Calculated properties

tetragonal Ge$_{5}$Se$_{4}$Te (I4/mmm) by r2SCAN+SOC (remark: doubtful: it includes the strain energy of another functional's geometry) -> ΔE$_{f}$ -0.08 eV atom⁻¹
monoclinic InGaPSb (Pm) by PET-OMat-S (machine-learned potential) -> ΔE$_{f}$ -0.16 eV atom⁻¹
monoclinic Li$_{2}$MgTiSe$_{4}$ (P2/m) by r2SCAN meta-GGA -> ΔE$_{f}$ -1.37 eV atom⁻¹
tetragonal Pd$_{5}$Al$_{7}$ (I4mm) by r2SCAN meta-GGA -> ΔE$_{f}$ -0.67 eV atom⁻¹